Relaxed structures from a DFT study of these cases:
- a Ge dangling bond (backed by two Si and one Ge) with added NH2 near the interface of SiO2 on relaxed Si0.25Ge0.75(001)
- a Ge dangling bond (backed by two Si and one Ge) near the interface of SiO2 on relaxed Si0.25Ge0.75(001)

They can include metastable forms and reference structures, such as a clean host or a free molecule. Learned potentials proposed many of the starting structures, and made any amorphous part.

A periodic cell (Ge70H5NO72Si66), relaxed in r2SCAN:
214
Lattice="11.2212 0 0 0 11.2212 0 0.0683 0.5976 30.4881" pbc="T T T"
O 10.59 5.557 0.126
O 11.145 0.333 0.346
O 3.582 11.125 0.436
Ge 6.676 1.183 0.499
Ge 1.68 7.431 0.487
O 5.38 9.301 0.456
Si 4.802 4.818 0.71
Si 6.688 6.38 0.717
Si 0.981 1.494 0.825
Si 10.09 10.385 0.814
Si 9.644 4.49 0.906
Si 5.888 8.372 1.711
Si 2.77 0.376 1.816
Ge 5.672 2.941 1.931
Ge 2.912 5.819 1.866
Ge 8.347 0.195 2.022
Ge 0.101 8.655 1.953
Ge 11.055 3.037 2.122
Ge 8.312 5.755 2.323
Ge 4.171 1.612 3.326
Ge 1.457 4.42 3.33
Ge 4.299 7.272 3.279
Ge 7.046 9.831 3.314
Ge 1.58 10.034 3.312
Ge 9.858 7.285 3.413
Ge 9.703 1.601 3.518
Ge 7.009 4.203 3.59
Ge 0.032 0.144 4.741
Ge 5.584 0.096 4.684
Si 2.824 3.019 4.75
Si 2.911 8.631 4.74
Ge 0.025 5.799 4.771
Ge 5.564 5.757 4.787
Si 8.473 8.626 4.817
Si 8.432 2.95 4.987
Ge 1.424 1.614 6.121
Ge 1.464 7.238 6.119
Ge 7.053 7.185 6.135
Ge 6.986 1.502 6.187
Si 4.166 4.379 6.168
Si 9.852 4.396 6.196
Si 4.219 9.989 6.151
Si 9.846 9.994 6.166
Ge 2.828 0.179 7.533
Ge 5.576 2.977 7.546
Ge 5.622 8.609 7.532
Ge 0.018 2.999 7.562
Ge 2.809 5.788 7.557
Ge 8.447 5.782 7.568
Ge 0.017 8.611 7.553
Ge 8.451 11.359 7.576
Ge 4.18 1.603 9
Ge 9.824 1.597 8.984
Ge 1.423 4.379 8.997
Ge 7.032 4.358 8.974
Ge 4.205 7.218 8.969
Ge 9.814 7.216 8.995
Ge 1.432 10.002 8.989
Ge 7.034 9.971 8.993
Si 2.827 3.021 10.397
Si 8.448 2.993 10.367
Ge 5.59 5.776 10.37
Ge 11.198 5.762 10.389
Si 2.839 8.62 10.374
Si 8.413 8.603 10.386
Ge 5.607 11.397 10.384
Ge 11.218 11.396 10.412
Ge 1.429 7.198 11.728
Si 9.771 9.981 11.737
Ge 1.445 1.629 11.787
Ge 7.043 1.625 11.757
Si 4.19 4.403 11.769
Si 9.796 4.355 11.758
Ge 7.002 7.207 11.767
Si 4.217 9.988 11.754
Ge 5.635 3.075 13.149
Ge 8.395 5.745 13.13
Ge 11.155 8.562 13.074
Ge 11.219 3.034 13.185
Ge 2.814 5.795 13.184
Ge 5.564 8.604 13.196
Ge 2.887 11.409 13.153
Ge 8.407 11.378 13.156
Ge 1.367 9.97 14.411
Ge 9.775 1.617 14.549
Ge 9.789 7.125 14.537
Ge 4.317 1.64 14.581
Ge 7.021 9.961 14.62
Ge 1.418 4.42 14.653
Ge 6.972 4.486 14.67
Ge 4.125 7.243 14.671
Si 8.41 3.024 15.932
Si 8.48 8.563 15.94
Ge 11.202 11.364 15.857
Si 2.863 3 15.956
Si 2.62 8.633 15.976
Ge 11.196 5.832 16.086
Ge 5.703 11.411 16.085
Ge 5.561 5.945 16.154
Si 1.823 1.114 16.973
Ge 3.541 10.584 17.034
Si 10.308 9.525 17.104
Si 0.798 7.797 17.258
Si 7.245 1.6 17.357
Ge 9.905 4.178 17.419
Si 4.262 4.324 17.387
Si 7.074 7.39 17.451
H 10.94 3.138 17.866
O 8.441 0.929 18.301
O 7.801 6.285 18.388
Si 5.531 2.664 18.528
O 3.34 5.116 18.521
O 6.506 8.523 18.523
O 1.594 1.15 18.601
O 9.936 9.973 18.647
O 4.436 1.484 18.782
O 1.027 7.571 18.892
N 3.274 10.566 18.968
Si 8.898 5.414 19.194
H 2.496 9.944 19.179
H 4.095 10.194 19.44
Si 9.048 11.109 19.383
Si 2.978 1.29 19.535
O 0.971 5.038 19.666
O 2.652 2.924 19.819
Si 2.496 4.483 19.776
O 10.004 6.438 19.806
O 6.08 3.115 19.987
Si 0.39 6.523 19.965
Si 6.746 9.125 20.011
O 7.762 10.371 20.048
O 8.134 4.696 20.435
O 10.007 0.63 20.475
O 5.312 9.649 20.601
Si 6.688 4.209 20.986
O 5.636 5.436 21.049
O 3.167 0.902 21.112
O 7.256 7.985 21.056
O 3.027 5.08 21.182
O 4.006 7.485 21.299
O 0.743 7.029 21.454
Si 4.258 5.939 21.716
Si 4.482 8.935 21.823
Si 10.587 11.443 21.946
O 10.019 9.943 22.139
O 0.971 11.358 22.196
O 3.195 9.788 22.257
O 6.864 3.484 22.406
Si 2.591 11.31 22.355
Si 7.012 7.932 22.663
O 9.966 1.232 23.038
Si 0.561 6.842 23.043
O 5.6 8.696 22.989
O 6.981 6.409 23.18
O 4.284 5.797 23.33
O 11.059 5.444 23.406
O 8.199 8.634 23.458
Si 9.72 9.117 23.483
O 10.819 7.974 23.645
O 3.121 0.656 23.778
O 1.98 6.953 23.791
Si 6.602 3.023 23.925
O 5.21 2.232 24.091
O 7.74 1.951 24.329
Si 9.352 1.93 24.356
O 9.845 3.444 24.386
Si 3.255 6.267 24.491
Si 10.177 4.973 24.675
Si 7.232 5.886 24.698
O 6.644 4.377 24.837
O 9.798 10.054 24.758
Si 4.092 1.363 24.867
O 8.832 5.843 24.897
O 2.833 4.974 25.347
O 3.96 7.361 25.446
O 9.828 1.199 25.721
O 3.192 2.397 25.716
O 6.554 6.959 25.72
O 4.765 11.542 25.93
O 11.032 5.106 26.032
Si 10.283 10.898 26.001
O 0.674 10.808 26.142
Si 3.241 3.843 26.413
Si 5.216 7.568 26.445
O 5.25 9.135 26.877
O 4.685 4.153 27.069
Si 4.537 10.563 27.217
O 9.619 10.263 27.336
O 2.935 10.405 27.412
Si 1.463 11.022 27.543
O 2.213 3.842 27.635
Si 10.764 5.062 27.616
O 5.022 6.685 27.789
O 1.383 1.369 27.883
O 9.257 5.57 27.952
O 10.972 3.545 28.189
Si 5.258 5.135 28.212
O 6.824 4.744 28.333
O 0.604 6.09 28.296
Si 1.215 2.869 28.426
O 5.074 11.168 28.645
Si 10.315 9.74 28.698
O 0.655 10.211 28.691
O 10.344 8.144 28.891
Si 8.09 5.425 29.061
Si 0.191 7.077 29.518
O 4.535 4.939 29.647
H 7.428 2.333 29.743
O 7.548 6.827 29.725
O 9.5 10.402 29.921
O 1.599 2.873 29.989
O 8.681 4.475 30.255
Si 5.11 11.344 30.282
H 2.753 9.048 30.444

A periodic cell (Ge70H5NO72Si66), relaxed in r2SCAN:
214
Lattice="11.2212 0 0 0 11.2212 0 0.0683 0.5976 30.4881" pbc="T T T"
O 10.557 5.576 0.092
O 11.139 0.323 0.33
O 5.376 9.292 0.438
O 3.576 11.115 0.421
Ge 6.672 1.173 0.485
Ge 1.667 7.422 0.466
Si 4.795 4.81 0.694
Si 6.683 6.372 0.7
Si 0.978 1.484 0.801
Si 10.086 10.376 0.803
Si 9.636 4.492 0.879
Si 5.883 8.363 1.694
Si 2.763 0.366 1.801
Ge 2.904 5.81 1.846
Ge 5.665 2.932 1.914
Ge 0.095 8.644 1.94
Ge 8.342 0.185 2.008
Ge 11.053 3.035 2.091
Ge 8.304 5.743 2.307
Ge 4.168 1.598 3.311
Ge 1.454 4.407 3.312
Ge 4.294 7.258 3.26
Ge 7.043 9.817 3.299
Ge 1.576 10.021 3.295
Ge 9.854 7.27 3.399
Ge 9.704 1.595 3.495
Ge 7.004 4.189 3.573
Ge 0.028 0.133 4.724
Si 2.819 3.002 4.735
Si 2.906 8.615 4.721
Ge 5.58 11.3 4.668
Ge 5.557 5.742 4.771
Ge 0.021 5.782 4.754
Si 8.468 8.609 4.803
Si 8.428 2.935 4.968
Ge 1.423 1.594 6.11
Ge 1.462 7.22 6.101
Ge 7.048 7.166 6.121
Si 4.216 9.968 6.132
Si 9.844 9.978 6.149
Ge 6.985 1.483 6.169
Si 4.163 4.36 6.153
Si 9.849 4.378 6.179
Ge 2.829 0.153 7.518
Ge 5.574 2.955 7.531
Ge 11.234 2.979 7.547
Ge 2.804 5.768 7.542
Ge 5.614 8.588 7.517
Ge 11.235 8.591 7.536
Ge 8.443 5.76 7.553
Ge 8.448 11.339 7.56
Ge 4.183 1.573 8.985
Ge 9.822 1.574 8.971
Ge 7.032 4.331 8.96
Ge 1.419 4.358 8.982
Ge 4.203 7.192 8.956
Ge 9.813 7.193 8.977
Ge 7.029 9.949 8.973
Ge 1.434 9.973 8.975
Si 2.822 2.989 10.373
Si 8.446 2.967 10.36
Ge 5.588 5.744 10.355
Ge 11.192 5.736 10.378
Si 2.835 8.586 10.367
Si 8.405 8.579 10.361
Ge 5.613 11.373 10.378
Ge 11.221 11.37 10.392
Si 4.19 4.356 11.744
Ge 1.423 7.16 11.727
Ge 7.004 7.176 11.745
Si 4.218 9.958 11.736
Si 9.767 9.957 11.705
Ge 1.44 1.607 11.772
Ge 7.053 1.598 11.763
Si 9.794 4.328 11.755
Ge 11.131 8.536 13.048
Ge 5.63 3.046 13.149
Ge 8.389 5.718 13.124
Ge 2.887 11.386 13.127
Ge 11.213 3.003 13.186
Ge 2.805 5.719 13.163
Ge 5.57 8.569 13.17
Ge 8.44 11.354 13.152
Ge 1.337 9.963 14.356
Ge 9.787 7.093 14.534
Ge 4.321 1.594 14.575
Ge 9.793 1.595 14.585
Ge 4.12 7.178 14.606
Ge 7.048 9.923 14.579
Ge 1.42 4.358 14.675
Ge 6.965 4.463 14.675
Si 2.592 8.572 15.831
Si 8.478 8.537 15.935
Ge 0.041 11.356 15.892
Si 2.86 2.909 15.99
Si 8.395 3.003 15.957
Ge 5.712 11.339 16.033
Ge 11.206 5.809 16.086
Ge 5.539 5.933 16.152
Ge 3.621 10.369 16.977
Si 1.962 0.948 17.055
Si 10.315 9.513 17.072
Si 0.804 7.805 17.218
Si 7.214 1.535 17.342
Ge 9.895 4.181 17.431
Si 4.248 4.284 17.376
Si 7.048 7.399 17.463
H 10.925 3.143 17.901
O 8.433 0.905 18.289
O 7.736 6.246 18.374
Si 5.515 2.619 18.534
O 3.291 5.068 18.504
O 6.524 8.533 18.557
O 9.953 9.959 18.618
O 1.751 0.99 18.704
N 3.482 9.814 18.73
H 3.602 8.812 18.823
O 4.329 1.524 18.892
O 1 7.626 18.86
Si 8.876 5.441 19.188
H 4.172 10.249 19.325
Si 9.081 11.097 19.362
Si 2.908 1.562 19.683
O 0.896 5.156 19.68
Si 2.414 4.63 19.797
O 9.933 6.534 19.773
O 2.428 3.056 19.998
O 6.115 3.09 19.968
Si 0.315 6.648 19.955
Si 6.775 9.148 20.042
O 7.824 10.363 20.07
O 10.052 0.626 20.442
O 8.14 4.709 20.442
O 5.399 9.75 20.686
Si 6.698 4.197 20.974
O 5.616 5.399 21.022
O 3.175 0.853 21.093
O 7.262 7.982 21.072
O 2.989 5.242 21.164
O 4.114 7.545 21.276
O 0.658 7.154 21.448
Si 4.288 5.996 21.706
Si 4.545 8.991 21.851
Si 10.597 11.447 21.926
O 10.006 9.959 22.144
O 0.979 11.348 22.196
O 3.234 9.793 22.31
O 6.869 3.476 22.395
Si 2.591 11.289 22.365
Si 7.031 7.924 22.678
O 9.985 1.258 23.002
Si 0.555 6.925 23.041
O 5.639 8.71 23.036
O 6.97 6.393 23.17
O 4.3 5.82 23.315
O 11.033 5.535 23.389
O 8.246 8.573 23.472
Si 9.729 9.154 23.505
O 2.004 6.973 23.734
O 10.888 8.076 23.723
O 3.112 0.69 23.766
Si 6.617 3.017 23.916
O 5.228 2.22 24.075
O 7.766 1.956 24.319
Si 9.38 1.964 24.321
O 9.849 3.486 24.302
Si 3.255 6.283 24.468
Si 10.17 5.007 24.648
Si 7.222 5.881 24.693
O 6.647 4.368 24.83
O 9.723 10.134 24.751
Si 4.097 1.375 24.856
O 8.82 5.858 24.903
O 2.815 4.987 25.31
O 3.945 7.367 25.442
O 9.886 1.268 25.697
O 3.202 2.419 25.695
O 6.537 6.953 25.71
O 4.76 11.551 25.919
O 11.026 5.099 26.008
Si 10.278 10.949 25.988
O 0.667 10.796 26.113
Si 3.232 3.866 26.387
Si 5.207 7.575 26.436
O 5.25 9.143 26.857
O 4.674 4.189 27.038
Si 4.533 10.566 27.201
O 9.614 10.327 27.329
O 2.93 10.402 27.385
Si 1.46 11.023 27.512
O 2.205 3.852 27.61
Si 10.757 5.058 27.593
O 1.383 1.374 27.832
O 5.017 6.704 27.789
O 9.249 5.564 27.929
O 10.968 3.542 28.168
Si 5.251 5.149 28.197
O 6.815 4.749 28.311
O 0.594 6.089 28.273
Si 1.213 2.868 28.396
O 5.065 11.167 28.63
Si 10.312 9.759 28.674
O 0.653 10.227 28.671
O 10.345 8.158 28.834
Si 8.084 5.422 29.041
Si 0.175 7.086 29.485
O 4.527 4.936 29.628
H 7.424 2.322 29.728
O 7.545 6.823 29.708
O 9.496 10.391 29.912
O 1.599 2.852 29.958
O 8.674 4.468 30.232
Si 5.105 11.337 30.269
H 2.743 9.041 30.427

A periodic cell (Ge70H5NO72Si66), relaxed in r2SCAN:
214
Lattice="11.2212 0 0 0 11.2212 0 0.0683 0.5976 30.4881" pbc="T T T"
O 10.551 5.593 0.103
O 11.134 0.331 0.344
O 3.572 11.126 0.433
Ge 6.668 1.183 0.498
Ge 1.664 7.433 0.479
O 5.371 9.302 0.454
Si 4.793 4.821 0.705
Si 6.681 6.382 0.712
Si 0.972 1.493 0.812
Si 10.081 10.384 0.816
Si 9.634 4.504 0.89
Si 5.88 8.372 1.708
Si 2.759 0.376 1.813
Ge 5.661 2.942 1.927
Ge 2.9 5.819 1.857
Ge 8.338 0.194 2.021
Ge 0.09 8.653 1.953
Ge 11.05 3.046 2.102
Ge 8.3 5.752 2.32
Ge 4.163 1.608 3.323
Ge 1.45 4.417 3.325
Ge 4.29 7.268 3.273
Ge 7.039 9.827 3.312
Ge 1.571 10.031 3.308
Ge 9.849 7.279 3.412
Ge 9.701 1.605 3.507
Ge 6.999 4.198 3.586
Ge 0.023 0.143 4.736
Si 2.815 3.012 4.748
Si 2.902 8.625 4.732
Ge 5.575 11.309 4.681
Ge 0.017 5.791 4.767
Ge 5.553 5.751 4.784
Si 8.464 8.618 4.816
Si 8.425 2.944 4.981
Ge 1.418 1.604 6.123
Ge 1.457 7.23 6.113
Ge 7.044 7.176 6.134
Si 4.211 9.976 6.145
Ge 6.981 1.493 6.181
Si 4.159 4.369 6.166
Si 9.844 4.387 6.192
Si 9.84 9.988 6.161
Ge 2.824 0.161 7.531
Ge 5.57 2.964 7.543
Ge 5.608 8.596 7.53
Ge 11.231 8.601 7.548
Ge 11.229 2.989 7.561
Ge 2.799 5.778 7.554
Ge 8.439 5.769 7.566
Ge 8.443 11.349 7.572
Ge 4.178 1.583 8.996
Ge 9.817 1.583 8.985
Ge 7.028 4.34 8.974
Ge 1.414 4.369 8.994
Ge 4.199 7.199 8.97
Ge 9.808 7.204 8.99
Ge 1.428 9.982 8.989
Ge 7.022 9.959 8.985
Si 2.817 2.999 10.383
Si 8.442 2.975 10.375
Ge 11.187 5.747 10.391
Ge 5.583 5.751 10.37
Si 2.83 8.595 10.379
Si 8.398 8.589 10.372
Ge 5.609 11.385 10.391
Ge 11.215 11.379 10.406
Ge 1.419 7.169 11.74
Si 4.213 9.969 11.746
Si 9.756 9.966 11.717
Ge 1.435 1.619 11.783
Ge 7.048 1.609 11.78
Si 9.79 4.338 11.768
Si 4.185 4.36 11.759
Ge 7 7.185 11.758
Ge 8.384 5.725 13.137
Ge 11.122 8.545 13.056
Ge 2.88 11.397 13.136
Ge 11.21 3.014 13.201
Ge 5.625 3.053 13.171
Ge 2.8 5.724 13.175
Ge 5.562 8.579 13.179
Ge 8.434 11.365 13.171
Ge 1.322 9.981 14.359
Ge 9.785 7.101 14.543
Ge 4.312 1.597 14.595
Ge 9.79 1.609 14.602
Ge 4.114 7.186 14.612
Ge 7.04 9.927 14.592
Ge 1.42 4.363 14.694
Ge 6.957 4.48 14.695
Si 2.578 8.582 15.818
Si 8.475 8.542 15.941
Ge 0.04 11.373 15.911
Si 2.859 2.915 16.016
Si 8.39 3.015 15.973
Ge 11.199 5.813 16.101
Ge 5.708 11.342 16.052
Ge 5.535 5.962 16.169
Ge 3.63 10.354 16.973
Si 1.976 0.94 17.073
Si 10.303 9.526 17.078
Si 0.793 7.819 17.212
Si 7.215 1.54 17.357
Si 4.257 4.303 17.382
Ge 9.887 4.193 17.456
Si 7.051 7.421 17.484
H 10.919 3.157 17.927
O 8.434 0.912 18.303
O 7.725 6.252 18.387
Si 5.535 2.654 18.542
O 3.294 5.066 18.515
O 6.583 8.578 18.567
O 9.948 9.966 18.629
O 1.791 0.93 18.734
N 3.661 9.618 18.657
O 4.336 1.584 18.925
O 1.005 7.688 18.867
H 2.748 9.29 18.953
Si 8.88 5.474 19.207
H 4.056 10.212 19.37
Si 9.084 11.108 19.379
Si 2.912 1.592 19.701
O 0.902 5.208 19.679
Si 2.406 4.646 19.803
O 9.94 6.582 19.762
O 2.36 3.066 19.986
O 6.169 3.128 19.959
Si 0.32 6.696 19.958
Si 6.779 9.177 20.062
O 7.835 10.389 20.111
O 10.069 0.639 20.448
O 8.164 4.761 20.484
O 5.411 9.78 20.718
Si 6.719 4.229 20.99
O 5.621 5.414 21.035
O 3.187 0.885 21.112
O 7.258 8 21.086
O 2.999 5.236 21.172
O 4.113 7.554 21.32
O 0.66 7.192 21.456
Si 4.291 6.002 21.722
Si 4.556 9.004 21.868
Si 10.607 11.466 21.935
O 10.018 9.978 22.157
O 0.991 11.368 22.203
O 3.236 9.813 22.303
O 6.874 3.493 22.405
Si 2.602 11.311 22.381
Si 7.034 7.94 22.692
O 9.997 1.278 23.01
Si 0.563 6.952 23.05
O 5.647 8.732 23.061
O 6.965 6.409 23.185
O 4.299 5.805 23.33
O 11.034 5.564 23.394
O 8.261 8.576 23.479
Si 9.737 9.172 23.518
O 2.015 6.986 23.736
O 10.906 8.107 23.741
O 3.122 0.7 23.785
Si 6.625 3.033 23.927
O 5.238 2.233 24.089
O 7.777 1.975 24.328
Si 9.391 1.984 24.329
O 9.861 3.507 24.306
Si 3.258 6.289 24.477
Si 10.175 5.029 24.654
Si 7.225 5.896 24.706
O 6.654 4.382 24.844
O 9.714 10.156 24.762
Si 4.106 1.391 24.873
O 8.824 5.875 24.91
O 2.805 5.003 25.329
O 3.954 7.375 25.448
O 9.897 1.288 25.705
O 3.206 2.436 25.704
O 6.544 6.966 25.728
O 4.767 11.569 25.937
O 11.029 5.12 26.016
Si 10.278 10.966 25.998
O 0.666 10.803 26.12
Si 3.231 3.881 26.401
Si 5.21 7.587 26.447
O 5.25 9.156 26.866
O 4.673 4.206 27.047
Si 4.534 10.579 27.215
O 9.614 10.348 27.341
O 2.931 10.415 27.393
Si 1.46 11.034 27.519
O 2.207 3.861 27.626
Si 10.756 5.072 27.601
O 1.38 1.386 27.836
O 5.016 6.719 27.802
O 9.248 5.577 27.938
O 10.966 3.554 28.171
Si 5.25 5.164 28.208
O 6.814 4.762 28.322
O 0.593 6.098 28.287
Si 1.209 2.878 28.404
O 5.063 11.176 28.646
Si 10.312 9.773 28.683
O 0.654 10.24 28.68
O 10.346 8.171 28.838
Si 8.084 5.434 29.051
Si 0.173 7.098 29.496
O 4.526 4.948 29.639
H 7.42 2.332 29.741
O 7.544 6.835 29.721
O 9.495 10.399 29.923
O 1.59 2.859 29.967
O 8.674 4.479 30.241
Si 5.102 11.347 30.284
H 2.739 9.052 30.442

A periodic cell (Ge70H5NO72Si66), relaxed in r2SCAN:
214
Lattice="11.2212 0 0 0 11.2212 0 0.0683 0.5976 30.4881" pbc="T T T"
O 10.555 5.592 0.136
O 11.123 0.329 0.34
O 3.573 11.129 0.426
Ge 6.664 1.193 0.493
Ge 1.665 7.439 0.484
O 5.372 9.307 0.452
Si 4.787 4.832 0.704
Si 6.676 6.389 0.712
Si 0.966 1.489 0.802
Si 10.072 10.38 0.811
Si 9.625 4.502 0.904
Si 5.875 8.38 1.71
Si 2.756 0.381 1.803
Ge 5.655 2.952 1.922
Ge 2.898 5.83 1.863
Ge 8.332 0.201 2.014
Ge 0.086 8.659 1.953
Ge 11.048 3.043 2.099
Ge 8.291 5.76 2.324
Ge 4.152 1.622 3.314
Ge 1.439 4.429 3.318
Ge 4.281 7.285 3.275
Ge 7.029 9.842 3.309
Ge 1.564 10.044 3.306
Ge 9.839 7.293 3.409
Ge 9.69 1.613 3.504
Ge 6.984 4.211 3.588
Ge 5.564 0.108 4.674
Ge 0.014 0.157 4.734
Si 2.805 3.03 4.738
Si 2.893 8.643 4.736
Ge 5.542 5.771 4.783
Ge 11.228 5.806 4.761
Si 8.455 8.636 4.81
Si 8.414 2.958 4.978
Ge 1.406 1.628 6.113
Ge 1.442 7.248 6.11
Ge 7.034 7.199 6.128
Si 4.202 10.005 6.143
Ge 6.964 1.512 6.179
Si 4.142 4.392 6.158
Si 9.832 4.407 6.187
Si 9.827 10.006 6.157
Ge 2.81 0.196 7.525
Ge 5.551 2.993 7.534
Ge 5.604 8.626 7.524
Ge 11.216 8.621 7.544
Ge 8.43 0.148 7.568
Ge 11.22 3.014 7.554
Ge 2.784 5.799 7.551
Ge 8.428 5.794 7.559
Ge 4.154 1.627 8.995
Ge 9.802 1.611 8.972
Ge 1.395 4.395 8.996
Ge 7.008 4.371 8.96
Ge 4.183 7.236 8.951
Ge 9.79 7.229 8.989
Ge 1.41 10.017 8.972
Ge 7.014 9.984 8.992
Ge 5.567 5.794 10.348
Ge 5.589 0.205 10.372
Si 2.791 3.036 10.401
Si 8.425 3.008 10.352
Ge 11.168 5.777 10.392
Si 2.817 8.639 10.356
Si 8.392 8.613 10.386
Ge 11.197 11.408 10.395
Si 4.167 4.429 11.749
Ge 1.404 7.224 11.715
Si 4.19 10.021 11.724
Si 9.758 9.998 11.728
Ge 1.398 1.639 11.792
Ge 7.032 1.645 11.754
Si 9.758 4.366 11.756
Ge 6.977 7.209 11.76
Ge 5.621 3.114 13.125
Ge 8.354 5.74 13.141
Ge 11.142 8.589 13.075
Ge 2.86 11.426 13.142
Ge 11.148 3.029 13.199
Ge 2.789 5.82 13.161
Ge 5.544 8.643 13.151
Ge 8.405 11.397 13.151
Ge 1.342 10.003 14.43
Ge 4.299 1.678 14.534
Ge 9.765 7.138 14.513
Ge 9.71 1.625 14.623
Ge 1.379 4.429 14.604
Ge 4.096 7.311 14.612
Ge 7.02 9.966 14.585
Ge 6.927 4.493 14.703
Si 2.825 3.022 15.905
Si 8.48 8.58 15.93
Ge 11.201 11.394 15.915
Si 8.289 2.994 16.038
Ge 11.165 5.822 16.042
Si 2.6 8.648 15.979
Ge 5.709 11.45 16.008
Ge 5.518 6.047 16.094
Ge 3.589 10.614 16.95
Si 1.869 1.14 16.988
Si 10.33 9.502 17.102
Si 0.779 7.753 17.246
Si 4.113 4.506 17.266
Ge 9.883 4.169 17.384
Si 7.074 7.4 17.43
Si 7.189 1.47 17.504
H 10.921 3.128 17.824
O 5.245 3.645 18.055
O 8.497 0.758 18.249
O 3.147 5.238 18.377
O 7.783 6.274 18.352
O 6.546 8.537 18.519
O 1.796 1.222 18.626
O 10.017 9.876 18.681
Si 5.446 2.247 18.904
O 0.929 7.49 18.876
N 3.562 10.723 18.89
Si 8.839 5.348 19.153
H 2.776 10.159 19.216
H 4.387 10.324 19.334
Si 9.129 11.023 19.397
Si 3.231 1.411 19.496
Si 2.474 4.569 19.718
O 0.897 4.977 19.703
O 2.849 3.041 19.8
O 9.914 6.341 19.872
Si 0.303 6.467 19.979
Si 6.811 9.083 20.023
O 7.866 10.295 20.109
O 6.071 2.693 20.348
O 8.036 4.499 20.275
O 10.079 0.604 20.454
O 5.4 9.67 20.602
Si 6.686 4.016 21.031
O 5.607 5.225 21.014
O 3.289 0.948 21.074
O 2.988 5.263 21.078
O 7.252 7.903 21.05
O 0.679 7.048 21.438
O 4.213 7.479 21.361
Si 4.313 5.897 21.697
Si 4.589 8.968 21.843
Si 10.675 11.459 21.933
O 1.067 11.415 22.146
O 3.272 9.812 22.208
O 10.139 9.952 22.157
Si 2.688 11.348 22.302
O 7.047 3.56 22.526
Si 7.057 7.915 22.667
O 10.03 1.244 23.02
Si 0.613 6.868 23.036
O 5.718 8.799 23.014
O 6.911 6.413 23.221
O 4.292 5.659 23.3
O 11.109 5.479 23.415
O 8.333 8.527 23.384
Si 9.807 9.117 23.487
O 3.211 0.675 23.735
O 2.071 6.95 23.707
O 10.954 8.03 23.713
Si 6.693 3.036 24.005
O 5.297 2.243 24.112
Si 9.437 1.938 24.354
O 7.823 1.95 24.405
O 9.914 3.457 24.365
Si 3.304 6.235 24.449
Si 10.214 4.991 24.664
Si 7.257 5.894 24.725
O 8.864 5.86 24.846
O 9.745 10.068 24.757
Si 4.148 1.381 24.853
O 6.691 4.384 24.932
O 2.827 5.004 25.362
O 4.053 7.341 25.357
O 9.954 1.211 25.706
O 3.216 2.416 25.666
O 6.627 6.978 25.769
O 4.781 11.556 25.935
O 11.037 5.129 26.039
Si 10.308 10.885 25.99
O 0.695 10.714 26.125
Si 3.236 3.845 26.399
Si 5.248 7.571 26.426
O 5.254 9.137 26.861
O 4.67 4.144 27.077
Si 4.55 10.566 27.212
O 9.628 10.29 27.334
O 2.95 10.403 27.414
Si 1.467 10.994 27.525
O 2.188 3.816 27.602
Si 10.753 5.057 27.619
O 1.348 1.35 27.817
O 4.997 6.686 27.76
O 9.244 5.57 27.946
O 10.948 3.53 28.168
Si 5.24 5.143 28.206
O 6.806 4.756 28.335
O 0.596 6.065 28.323
Si 1.189 2.842 28.388
O 5.085 11.169 28.641
Si 10.318 9.744 28.69
O 0.661 10.21 28.694
O 10.347 8.144 28.857
Si 8.077 5.435 29.056
Si 0.178 7.08 29.518
O 4.513 4.963 29.64
H 7.415 2.342 29.736
O 7.537 6.839 29.72
O 1.583 2.835 29.948
O 9.494 10.388 29.917
O 8.668 4.485 30.25
Si 5.105 11.35 30.278
H 2.739 9.057 30.442
